beta-silicon nitride (P63/m, hexagonal), point defect Pt_{i}, charge state 0, 1×10²⁰ defects per cm³ by r2SCAN + T-matrix and Boltzmann transport (remark: this method missed its lab check; the change in the bonds probably reaches beyond the atoms calculated; this method makes the pure crystal's conductivity far too high) => mean phonon-defect scattering rate τ⁻¹ at 2 THz from the force-constant perturbation VK alone 0.21 ns⁻¹, mean phonon-defect scattering rate τ⁻¹ at 3 THz from the force-constant perturbation VK alone 3.3 ns⁻¹, mean phonon-defect scattering rate τ⁻¹ at 4 THz from the force-constant perturbation VK alone 8.1 ns⁻¹, mean phonon-defect scattering rate τ⁻¹ at 6 THz from the force-constant perturbation VK alone 90 ns⁻¹, mean phonon-defect scattering rate τ⁻¹ at 8 THz from the force-constant perturbation VK alone 80 ns⁻¹, mean phonon-defect scattering rate τ⁻¹ at 12 THz from the force-constant perturbation VK alone 96 ns⁻¹